orthorhombic MnS (manganese monosulfide) (space group Cmc2_1) / PBEsol (remark: doubtful) / hole eff. mass (directional harmonic avg.): 1.170 mₑ